Simulation summary

harmonic transition-state theory on rev-vdW-DF2 run on reaction Co(tmeda)Cl2* → Co(CH3N(CH2)CH2CH2N(CH3)CH3)Cl2* + H* on Si-terminated CoSi2(111) precovered with 6.1 Co per nm², 1.49 nm² cell, tmeda: tetramethylethylenediamine (remark: this method missed its lab check on clean surfaces' barriers; the barrier may be too high, as the path starts above the reactants' lowest state; may be too fast, as any rise to the separated fragments isn't counted) finished: log10 of the reactive sticking probability at 300 °C = 0.0